crystal & case & method & result \\
\hline
Ru(chd)(CO)3 adsorbed on Ru(0001) precovered with 7.5 NH per nm² & 1.59 nm² cell, chd: 1,3-cyclohexadiene & rev-vdW-DF2 & q_ads (Bader) -1.44 e; work function shift upon adsorption 0.14 eV; highest harmonic wavenumber of the adsorbate 3103 cm⁻¹ \\
CHCHCH adsorbed on Mo(110) & - & rev-vdW-DF2 & q_ads (Bader) -1.57 e; adsorbate-induced work function change, one adsorbate per 1.12 nm² -0.38 eV; highest harmonic wavenumber of the adsorbate 2957 cm⁻¹ \\